DFT results

r2SCAN+rVV10 run on CsRbCr2Br6 (Cc) finished: magnetization M = 0.0 Bohr magnetons per atom
HSEsol run on Rb2Li3AlSe4 (C222) finished: magnetization M = 0.0 Bohr magnetons per atom
r2SCAN+U run on Mg3Cr2O6 (C2/m, #12) finished: magnetization M = 0.0 Bohr magnetons per atom
r2SCAN+rVV10 run on KSn2Cl5 (I4/mcm) finished: magnetization M = 0.0 Bohr magnetons per atom
DFT (PBE) run on La2Yb7As6 (R-3, #148) finished: magnetization M = 0.0 Bohr magnetons per atom
r2SCAN+D4 run on C3H6S4 (P1, #1) finished: magnetization M = 0.0 Bohr magnetons per atom
r2SCANh run on CaGeO3 (C2/c, #15) finished: magnetization M = 0.0 Bohr magnetons per atom
r2SCAN meta-GGA run on LiSi2N3 (Cc, #9) finished: magnetization M = 0.0 Bohr magnetons per atom
r2SCAN meta-GGA run on Li7Ti10Ni10Al11 (P-4m2, #115) finished: magnetization M = 0.0 Bohr magnetons per atom
r2SCAN meta-GGA run on Pt2Al (Pnma, #62) finished: magnetization M = 0.0 Bohr magnetons per atom
r2SCAN+U run on CsNaCoO3 (Cmcm) finished: magnetization M = 0.0 Bohr magnetons per atom
r2SCANh run on La3Ti2N5I2 (I4/mmm) finished: magnetization M = 0.0 Bohr magnetons per atom
r2SCAN meta-GGA run on CsRuO2 (I-42d, #122) finished: magnetization M = 0.0 Bohr magnetons per atom
r2SCAN meta-GGA run on Li3PS4 (I-42m, #121) finished: magnetization M = 0.0 Bohr magnetons per atom
r2SCAN meta-GGA run on Mg3Zr2Cl2F12 (C2/m, #12) finished: magnetization M = 0.0 Bohr magnetons per atom
r2SCAN meta-GGA run on ScMn2 (Ama2, #40) finished: magnetization M = 0.0 Bohr magnetons per atom
DFT (PBEsol) run on CoMn4S8 (C2/m, #12) finished: magnetization M = 0.0 Bohr magnetons per atom
HSEsol run on LiSrGaN2 (P21/c, #14) finished: magnetization M = 0.0 Bohr magnetons per atom
r2SCAN meta-GGA run on Th2Ta6O19 (P63/mcm) finished: magnetization M = 0.0 Bohr magnetons per atom
r2SCAN meta-GGA run on La2Co7 (R-3m, #166) finished: magnetization M = 1.1 Bohr magnetons per atom; vs expt.: La2Co7 (P63/mmc): saturation moment per atom = 0.733 μB
r2SCAN meta-GGA run on BaLaFe2O6 (P4/mmm, #123) finished: magnetization M = 0.0 Bohr magnetons per atom
HSEsol run on MgAl2Se4 (R3m, #160) finished: magnetization M = 0.0 Bohr magnetons per atom
r2SCAN meta-GGA run on Fe7NiN2 (C2/m, #12) finished: magnetization M = 2.0 Bohr magnetons per atom
DFT (PBE) run on Bi2O3 (R32, #155) finished: magnetization M = 0.0 Bohr magnetons per atom
r2SCAN meta-GGA run on Pb2HfGeO6 (Fm-3m, #225) finished: magnetization M = 0.0 Bohr magnetons per atom
DFT (PBEsol) run on Cu(NO3)2 (P-1, #2) finished: magnetization M = 0.0 Bohr magnetons per atom
r2SCAN meta-GGA run on RbIrF5 (P4/mmm, #123) finished: magnetization M = 0.0 Bohr magnetons per atom
r2SCAN+rVV10 run on Li2CaSiS4 (I-42m, #121) finished: magnetization M = 0.0 Bohr magnetons per atom
r2SCAN+U+rVV10 run on K2FeCl6 (Fm-3m, #225) finished: magnetization M = 0.4 Bohr magnetons per atom
r2SCAN+rVV10 run on NaIn5Se5S3 (R3m, #160) finished: magnetization M = 0.0 Bohr magnetons per atom
r2SCAN meta-GGA run on LiTaMoO6 (R3, #146) finished: magnetization M = 0.0 Bohr magnetons per atom
r2SCAN meta-GGA run on Mg2Ni6BH (P4/mmm, #123) finished: magnetization M = 0.0 Bohr magnetons per atom